Formula & Case & Theory & Remark & Band position (harmonic approximation) [1/cm] \\
\hline
α-cristobalite SiO2(101) with 4.9 single silanols per nm² & band of the bend of OH bonded to Al and Si (one mode per cell) at the reacting site after the step O-SiMe3* + Al2Me6 → O-Al2Me5* + SiMe4 (earlier: SiMe3(NMe2) binds at O-H and loses NMe2 as HNMe2), 1.6 nm² cell & GGA-PBEsol & such values missed their lab check in r2SCAN+rVV10; the product may have lower forms & 1032 \\